Ti(OMe)4 adsorbed on amorphous HfO2 with 6.7 OH per nm², intact molecule, surface coverage 0.84 nm^-2
functional: ωB97M-V//r2SCAN+rVV10
remark: not checked against measurements; one small patch, and a learned potential made the glass; counts from the monomer, though the vapour can be largely dimers; a bond of the surface opens
electronic adsorption energy ΔE_ads, exothermic negative: -2.55 eV

surface step W(OH)(ads) → W(ads) + OH(ads) on tetragonal-phase WSi2(112) with Si termination
functional: RPBE//rev-vdW-DF2
remark: this method puts whole depositions too far uphill
ΔE of reaction with adsorbates at infinite separation: 0.64 eV